Simulation summary

Calculations on the surface step NH3* + Cl* → NH2* + HCl* on an Mo(110) slab carrying 5.3 preadsorbed Cl atoms per nm² (periodic surface cell of 1.12 square nanometres) with rev-vdW-DF2 (remark: this method missed its lab check on clean surfaces' barriers; an adsorbed state may be short-lived) yield a reverse activation barrier from the separately adsorbed products of 0.24 eV.